* fluorinated m-ZrO2(-111) with 18.0 F/nm², ligand transfer F* + B(CH3)3 → CH3* + BF(CH3)2, which hands CH3 to a top Zr atom (originally bonded to 5 F and 3 O), 1.33 nm^2 surface supercell: RPBE//r2SCAN+rVV10 (remark: r2SCAN+rVV10 missed its lab check on barriers; the starting site has a lower form; the surface is metastable, as it has a lower form) forward activation barrier starting from the adsorbed reactant 1.70 eV, energy of the transition state relative to the isolated reactants 1.98 eV, reverse activation energy from the adsorbed products 0.38 eV, largest cumulative energy rise from any state to a later one on the reaction and desorption pathway 1.98 eV
* (0001) face of β-Si3N4 carrying 6.0 Si–H and 6.0 NH per nm², etch step (*N)2(*NH)SiH + H2O(g) → (*N)2SiH(OH)···*NH2 (H2O adding across the Si-N back bond (to *NH)), supercell cross-section 1.50 nm²: RPBE//r2SCAN+rVV10 (remark: r2SCAN+rVV10 missed its lab check on barriers) E(TS) − E(adsorbed reactants) 1.64 eV, E(TS) − E(separated reactants) 1.68 eV, backward activation energy E_a,b 0.66 eV, overall barrier height (largest energy of any state relative to any preceding state) 1.68 eV
* α-cristobalite SiO2(101) at a hydroxyl coverage of 4.9 nm⁻² (one OH per silanol Si), reaction Ge-O-H* + ZnEt2 → Ge-O-ZnEt* + C2H6 (next cycle's ligand exchange; following O-H* + GeCl4 → O-GeCl3* + HCl and then O-GeCl3* + H2O → O-GeCl2(OH)* + HCl and then O-GeCl2(OH)* + H2O → O-GeCl(OH)2* + HCl and then O-GeCl(OH)2* + H2O → O-Ge(OH)3* + HCl; the grafted Ge is bonded to one O of the surface), slab area 1.63 nm² per cell: RPBE//r2SCAN+rVV10 (remark: r2SCAN+rVV10 missed its lab check on barriers) E(TS) − E(adsorbed reactants) 0.66 eV, ΔE‡ relative to separated reactants 1.17 eV, overall barrier E_b (biggest climb from any state to a downstream state, up to and including desorption) 1.17 eV
* clean Ge(001)-(2×1), reaction H2S(g) → SH* + H* (dissociative adsorption) at neighbouring atoms of two dimers in one row (bare Ge and bare Ge), periodic surface cell, 2.56 nm²: r2SCAN+rVV10 (remark: this method missed its lab check on barriers) surface reaction barrier from the adsorbed reactant, E_act 0.21 eV, apparent activation energy (TS relative to the separated reactants) -0.58 eV, ΔE‡_rev 0.94 eV
* H-terminated Si(100)-(2×1) with one H per dimer atom, reaction Si-H* + Al(iBu)3 → Si-Al(iBu)2* + isobutane (ligand exchange on a hydrogen-ended surface), slab area 1.18 nm² per cell: HSE06-D3(BJ)//r2SCAN+rVV10 with a ωB97M-V cluster correction (remark: not checked against measurements; crowded by its periodic images) E(TS) − E(adsorbed reactants) 1.26 eV, ΔE‡ relative to separated reactants 0.28 eV, reverse activation energy relative to the adsorbed products 1.60 eV, overall barrier E_b (biggest climb from any state to a downstream state, up to and including desorption) 1.26 eV
* hydroxylated monoclinic HfO2(-111), with 2.3 terminal OH, 2.3 bridging OH and 2.3 H2O per nm², reaction O-H* + AlMe2(OiPr) → O-AlMe(OiPr)* + CH4 (first ligand exchange), 1.31 nm² cell: RPBE//r2SCAN+rVV10 (remark: r2SCAN+rVV10 missed its lab check on barriers; other bonds change too) surface reaction barrier from the adsorbed reactant, E_act 0.73 eV